Simulation summary

Crystal	Case	Functional	Remark	Result
amorphous In-Ga-Zn oxide (In:Ga:Zn = 1:4:1)	O atom (bonded to 1 In and 3 Ga at 1.82 to 2.34 Å), defect-free, quenched sample 3	HSE06 on r2SCAN geometries	such values missed their lab check; a learned potential made the glass	¹⁷O quadrupole coupling constant (C_Q) -3.74 MHz
amorphous indium gallium zinc oxide with an atomic ratio of In:Ga:Zn = 3:1:1	O atom (bonded to 4 In at 2.09 to 2.29 Å), sample 8, generated by quenching, no defect introduced	r2SCAN	such values missed their lab check; a learned potential made the glass	¹⁷O quadrupole coupling constant (C_Q) 3.09 MHz; ηQ 0.58